Computed values

Task: estimate the r2SCAN+U result for CoB$_{2}$O$_{4}$ (space group No. 15).
Answer: spin polarisation of the current along its most favourable direction 0.0 %, maximum altermagnetic spin splitting 0.00 eV and average AM spin splitting 0.000 eV

Q: What does r2SCAN+U give for VBr$_{2}$ (space group No. 227)?
A: The spin polarisation of the current along its most favourable direction is 0.0 %, the maximum altermagnetic spin splitting is 0.00 eV, the average AM spin splitting is 0.000 eV and the altermagnetic (AM) stabilisation energy ΔE = min(E$_{non}$-AM) − min(E$_{AM}$) is -0.7 meV per magnetic atom.

Task: estimate the r2SCAN+U result for MnF3 (space group C2/c).
Answer: spin polarisation of the current along its most favourable direction 0.0 %, maximum altermagnetic spin splitting 0.00 eV, average AM spin splitting 0.000 eV and altermagnetic (AM) stabilisation energy ΔE = min(E$_{non}$-AM) − min(E$_{AM}$) -57.6 meV per magnetic atom

Task: estimate the r2SCAN+U result for CrNbCl$_{2}$F$_{4}$ (space group No. 15).
Answer: spin polarisation of the current along its most favourable direction 0.0 %, maximum altermagnetic spin splitting 0.00 eV and average AM spin splitting 0.000 eV

Q: What does DFT (r2SCAN) give for Ca$_{2}$GdRuO$_{6}$ (space group No. 12)?
A: The spin polarisation of the current along its most favourable direction is 0.0 %, the maximum altermagnetic spin splitting is 0.00 eV and the average AM spin splitting is 0.000 eV.

Task: estimate the r2SCAN+rVV10 result for Cs2CuBr4 (space group Pnma).
Answer: spin polarisation of the current along its most favourable direction 0.0 %, maximum altermagnetic spin splitting 0.00 eV, average AM spin splitting 0.000 eV and altermagnetic (AM) stabilisation energy ΔE = min(E$_{non}$-AM) − min(E$_{AM}$) -0.7 meV per magnetic atom

Task: estimate the r2SCAN+rVV10 result for CoMnMoO$_{6}$ (space group No. 113).
Answer: spin polarisation of the current along its most favourable direction 72 %, maximum altermagnetic spin splitting 0.65 eV, average AM spin splitting 0.125 eV and altermagnetic (AM) stabilisation energy ΔE = min(E$_{non}$-AM) − min(E$_{AM}$) 7.5 meV per magnetic atom

Task: estimate the r2SCAN+rVV10 result for RbMn$_{2}$TcN$_{4}$ (space group No. 121).
Answer: spin polarisation of the current along its most favourable direction 0.0 %, maximum altermagnetic spin splitting 0.00 eV, average AM spin splitting 0.000 eV and altermagnetic (AM) stabilisation energy ΔE = min(E$_{non}$-AM) − min(E$_{AM}$) -4.2 meV per magnetic atom

Q: What does r2SCAN+rVV10 give for V$_{2}$SI$_{2}$ (space group No. 139)?
A: The spin polarisation of the current along its most favourable direction is 0.0 %, the maximum altermagnetic spin splitting is 0.00 eV, the average AM spin splitting is 0.000 eV and the altermagnetic (AM) stabilisation energy ΔE = min(E$_{non}$-AM) − min(E$_{AM}$) is -4.6 meV per magnetic atom.

Q: What does DFT (r2SCAN) give for Sr$_{2}$TiRuO$_{6}$ (space group No. 127)?
A: The spin polarisation of the current along its most favourable direction is 0.0 %, the maximum altermagnetic spin splitting is 0.00 eV, the average AM spin splitting is 0.000 eV and the altermagnetic (AM) stabilisation energy ΔE = min(E$_{non}$-AM) − min(E$_{AM}$) is -222.8 meV per magnetic atom.

Task: estimate the r2SCAN+U result for LiCo2AlO4 (space group Pmn21).
Answer: spin polarisation of the current along its most favourable direction 0.0 %, maximum altermagnetic spin splitting 0.00 eV, average AM spin splitting 0.000 eV and altermagnetic (AM) stabilisation energy ΔE = min(E$_{non}$-AM) − min(E$_{AM}$) 0.0 meV per magnetic atom

Task: estimate the r2SCAN+U result for NiMnO(AsO4) (space group C2/c).
Answer: spin polarisation of the current along its most favourable direction 0.0 %, maximum altermagnetic spin splitting 0.00 eV, average AM spin splitting 0.000 eV and altermagnetic (AM) stabilisation energy ΔE = min(E$_{non}$-AM) − min(E$_{AM}$) -15.6 meV per magnetic atom

Task: estimate the DFT (r2SCAN) result for spinel ZnCr$_{2}$O$_{4}$.
Answer: spin polarisation of the current along its most favourable direction 0.0 %, maximum altermagnetic spin splitting 0.00 eV, average AM spin splitting 0.000 eV and altermagnetic (AM) stabilisation energy ΔE = min(E$_{non}$-AM) − min(E$_{AM}$) -2.8 meV per magnetic atom

Q: What does r2SCAN+U give for CoTeO$_{4}$ (space group No. 109)?
A: The spin polarisation of the current along its most favourable direction is 0.0 %, the maximum altermagnetic spin splitting is 0.00 eV, the average AM spin splitting is 0.000 eV and the altermagnetic (AM) stabilisation energy ΔE = min(E$_{non}$-AM) − min(E$_{AM}$) is -1.8 meV per magnetic atom.

Q: What does r2SCAN+U give for LiNiO$_{2}$ (space group No. 15)?
A: The spin polarisation of the current along its most favourable direction is 0.0 %, the maximum altermagnetic spin splitting is 0.00 eV, the average AM spin splitting is 0.000 eV and the altermagnetic (AM) stabilisation energy ΔE = min(E$_{non}$-AM) − min(E$_{AM}$) is -5.9 meV per magnetic atom.

Task: estimate the DFT (r2SCAN) result for VOF$_{2}$ (space group No. 43).
Answer: spin polarisation of the current along its most favourable direction 0.0 %, maximum altermagnetic spin splitting 0.00 eV, average AM spin splitting 0.000 eV and altermagnetic (AM) stabilisation energy ΔE = min(E$_{non}$-AM) − min(E$_{AM}$) -2.2 meV per magnetic atom

Task: estimate the r2SCAN+U result for KCrCl$_{3}$ (space group No. 62).
Answer: spin polarisation of the current along its most favourable direction 0.0 %, maximum altermagnetic spin splitting 0.00 eV, average AM spin splitting 0.000 eV and altermagnetic (AM) stabilisation energy ΔE = min(E$_{non}$-AM) − min(E$_{AM}$) -5.3 meV per magnetic atom

Task: estimate the r2SCAN+U result for Y$_{2}$MnFeO$_{6}$ (space group No. 14).
Answer: spin polarisation of the current along its most favourable direction 0.0 %, maximum altermagnetic spin splitting 0.00 eV, average AM spin splitting 0.000 eV and altermagnetic (AM) stabilisation energy ΔE = min(E$_{non}$-AM) − min(E$_{AM}$) -16.2 meV per magnetic atom

Q: What does DFT (r2SCAN) give for LiCrSe$_{2}$ (space group No. 58)?
A: The spin polarisation of the current along its most favourable direction is 0.0 %, the maximum altermagnetic spin splitting is 0.00 eV, the average AM spin splitting is 0.000 eV and the altermagnetic (AM) stabilisation energy ΔE = min(E$_{non}$-AM) − min(E$_{AM}$) is -6.6 meV per magnetic atom.

Task: estimate the r2SCAN+rVV10 result for VS$_{2}$I$_{2}$ (space group No. 2).
Answer: spin polarisation of the current along its most favourable direction 0.0 %, maximum altermagnetic spin splitting 0.00 eV and average AM spin splitting 0.000 eV

Task: estimate the r2SCAN+U result for Pb$_{2}$NiWO$_{6}$ (space group No. 225).
Answer: spin polarisation of the current along its most favourable direction 0.0 %, maximum altermagnetic spin splitting 0.00 eV and average AM spin splitting 0.000 eV

Task: estimate the r2SCAN+U result for Li$_{2}$MnCr$_{2}$F$_{10}$ (space group No. 102).
Answer: spin polarisation of the current along its most favourable direction 0.0 %, maximum altermagnetic spin splitting 0.00 eV, average AM spin splitting 0.000 eV and altermagnetic (AM) stabilisation energy ΔE = min(E$_{non}$-AM) − min(E$_{AM}$) -0.5 meV per magnetic atom

Q: What does r2SCAN+U+rVV10 give for K$_{2}$NiCl$_{5}$ (space group No. 123)?
A: The spin polarisation of the current along its most favourable direction is 0.0 %, the maximum altermagnetic spin splitting is 0.00 eV and the average AM spin splitting is 0.000 eV.

Q: What does r2SCAN+U give for CrTiSiO5 (space group P-1)?
A: The spin polarisation of the current along its most favourable direction is 0.0 %, the maximum altermagnetic spin splitting is 0.00 eV and the average AM spin splitting is 0.000 eV.

Q: What does r2SCAN+U give for monoclinic NaNiO$_{2}$?
A: The spin polarisation of the current along its most favourable direction is 0.0 %, the maximum altermagnetic spin splitting is 0.00 eV and the average AM spin splitting is 0.000 eV.

Task: estimate the r2SCAN+U result for CdFeF5 (space group C2/c).
Answer: spin polarisation of the current along its most favourable direction 0.0 %, maximum altermagnetic spin splitting 0.00 eV, average AM spin splitting 0.000 eV and altermagnetic (AM) stabilisation energy ΔE = min(E$_{non}$-AM) − min(E$_{AM}$) -0.3 meV per magnetic atom

Task: estimate the DFT (r2SCAN) result for Mn$_{2}$TlSbTe (space group No. 99).
Answer: spin polarisation of the current along its most favourable direction 0.0 %, maximum altermagnetic spin splitting 0.00 eV, average AM spin splitting 0.000 eV and altermagnetic (AM) stabilisation energy ΔE = min(E$_{non}$-AM) − min(E$_{AM}$) -1.7 meV per magnetic atom

Q: What does r2SCAN+U give for PrMnGeO5 (space group P-1)?
A: The spin polarisation of the current along its most favourable direction is 0.0 %, the maximum altermagnetic spin splitting is 0.00 eV and the average AM spin splitting is 0.000 eV.

Task: estimate the DFT (r2SCAN) result for BaMn$_{2}$O$_{3}$ (space group No. 71).
Answer: spin polarisation of the current along its most favourable direction 0.0 %, maximum altermagnetic spin splitting 0.00 eV and average AM spin splitting 0.000 eV

Task: estimate the DFT (r2SCAN) result for FeSe (space group No. 62).
Answer: spin polarisation of the current along its most favourable direction 63 %, maximum altermagnetic spin splitting 0.57 eV, average AM spin splitting 0.069 eV and altermagnetic (AM) stabilisation energy ΔE = min(E$_{non}$-AM) − min(E$_{AM}$) 200.4 meV per magnetic atom

Q: What does r2SCAN+U give for FeCl$_{2}$ (space group No. 12)?
A: The spin polarisation of the current along its most favourable direction is 0.0 %, the maximum altermagnetic spin splitting is 0.00 eV and the average AM spin splitting is 0.000 eV.

Task: estimate the DFT (r2SCAN) result for RbV$_{2}$Se$_{2}$F (space group No. 123).
Answer: spin polarisation of the current along its most favourable direction 0.0 %, maximum altermagnetic spin splitting 0.00 eV, average AM spin splitting 0.000 eV and altermagnetic (AM) stabilisation energy ΔE = min(E$_{non}$-AM) − min(E$_{AM}$) -0.5 meV per magnetic atom